Computed values

When Al4Cu2Ru (Cmmm, orthorhombic) is calculated with hybrid DFT (HSE06), the ΔEf is -0.47 eV/atom.
We ran OFR2 on ordered Mo0.5W0.5S1.75Te0.25 (P3m1, trigonal) and found that its CBM effective mass is 0.45 m_e.
We ran HSE06+D3(BJ) on InSbSe4 (P1) (remark: doubtful: it includes the strain energy of another functional's geometry) and found that its ΔEf is -0.23 eV/atom.
We ran SevenNet-l3i5 (machine-learned potential) on Ni5Si (C2/m, monoclinic) and found that its shear modulus (VRH average) is 59.67 GPa, its E_Hill is 163.8 GPa, its Poisson's ratio (Hill) is 0.372, its polycrystalline longitudinal sound velocity is 5.954 km/s, its transverse wave speed cT in a polycrystalline solid is 2.684 km/s and its elastic-constant Debye temperature TD is 408.4 K.
We ran PBEsol+DMFT on Ni2AgCu2In (P-6m2) and found that its largest long-lived d-shell local moment in the paramagnetic state is 0.197 μB, its largest unscreened (instantaneous) d-shell local moment is 0.994 μB and its ratio of the quasiparticle effective mass to the band mass is 1.575.
When SrTlO6I (P312) is calculated with MS2, the calculated minimum vertical band gap is 2.212 eV.
We ran AM05 on ordered ReCoPdGa0.5Al0.5 (P-4m2, tetragonal) and found that its average DOS within approximately ±0.2 eV of the Fermi level is 0.981 states/eV per atom, its spin polarisation in the vicinity of the Fermi level is 9.32 % and its largest atomic spin magnetic moment is 0.886 μB.
When BaHg4La2 (Immm, orthorhombic) (in the unit cell of BaSr2Hg4) is calculated with DFT (r2SCAN), the average DOS within approximately ±0.2 eV of the Fermi level is 1.145 states/eV per atom.
When CaCd (Pnma, orthorhombic) is calculated with hybrid DFT (HSE06), the average DOS within approximately ±0.2 eV of the Fermi level is 0.602 states/eV per atom, the shear modulus (VRH average) is 14.58 GPa, the E_Hill is 37.41 GPa, the Poisson's ratio (Hill) is 0.283, the polycrystalline longitudinal sound velocity is 3.422 km/s and the transverse wave speed cT in a polycrystalline solid is 1.883 km/s.
When Ag4Sn3Se8 (R-3m) (-2.4% biaxial strain in the (11-20) plane) is calculated with MACE-MPA-0 (machine-learned potential), the volume is 25.2 Å^3/atom.
We ran DFT (r2SCAN) on KAgC2N2 (R-3m) and found that its CBM effective mass is 0.80 m_e.
We ran DFT-PBEsol on Mg4Zn4S7Se (P3m1) and found that its ΔEf is -1.06 eV/atom.